According to r2SCAN+rVV10, a shorted capacitor of tetragonal (P4mm) PbTiO3 (001) on SrO-ended SrRuO3(001) and under Ir(001) (17 cation planes thick, ending in TiO2, cubic perovskite SrRuO3 and fcc Ir strained to fit the film, abrupt single-domain model, polarized away from the top interface) (remark: not checked against measurements) has a mid-film strain along the film normal, referenced to bulk with identical in-plane lattice constants of -1.5 % and an avg. out-of-plane polar cation–anion offset (bulk) of 0.41 Å. According to r2SCAN+rVV10, tetragonal BaTiO₃ (001) (space group P4mm) grown on SrO-terminated SrRuO₃(001) and capped by SrO-terminated SrVO₃(001), in short circuit (17 cation planes thick, ending in TiO2, cubic perovskite SrRuO3 and cubic perovskite SrVO3 strained to fit the film, abrupt single-domain model, polarized away from the top interface, reached by spontaneous reversal from the opposite polarity) (remark: not checked against measurements) has a mid-film strain along the film normal, referenced to bulk with identical in-plane lattice constants of -0.4 % and an avg. out-of-plane polar cation–anion offset (bulk) of 0.14 Å.